DFT (PBE) run on RuSe2 [Pnnm], I substituting for Se, 25% I finished: lattice constant a = 5.250 Å, lattice constant b = 6.169 Å, lattice constant c = 3.856 Å, mean distance from the doped site to its 4 nearest neighbours = 2.746 Å, change in volume per atom = 11.51 %
r2SCAN meta-GGA run on BaAg2TiS4 [I222] finished: lattice constant a = 6.553 Å, lattice constant b = 7.203 Å, lattice constant c = 8.192 Å, density = 4.545 g/cm³, mean distance to the nearest neighbour = 2.452 Å, shortest distance between two atoms = 2.279 Å
r2SCAN meta-GGA run on rhombohedral Y2O3 [R-3c, rhombohedral] finished: lattice constant a = 5.783 Å, lattice constant c = 15.08 Å
PBE0@PBE run on AlInO3 [P63/mmc], (10-10) surface, 11.3 Å film finished: calculated band gap = 3.68 eV
DFT (PBE) run on cubic MnSe (001) [Fm-3m, cubic], 13.1 Å film (remark: not the ground state; doubtful: it includes the strain energy of another functional's geometry) finished: surface energy = 0.24 J/m²
optB86b-vdW run on cubic CoNiAl2 [Fm-3m, cubic], Pd_{Co}, 1 in 8 finished: density of states within about 0.4 eV of the Fermi level = 0.581 states/eV per atom, spin polarisation near the Fermi level = -9.76 %, net spin moment of the cell = 4.127 μB, largest spin moment on one atom = 0.493 μB
r2SCAN meta-GGA run on MoReS2Te2 [Imm2], Bi substituting for Re, 1 in 4 finished: lattice constant a = 7.600 Å, lattice constant b = 7.325 Å, lattice constant c = 10.42 Å, mean distance from the doped site to its 3 nearest neighbours = 2.819 Å, change in volume per atom = 8.485 %
DFT-LDA run on ZrWC2 [P-6m2], (11-20) surface, 4.6 Å film (remark: doubtful: it includes the strain energy of another functional's geometry) finished: surface energy = 3.76 J/m²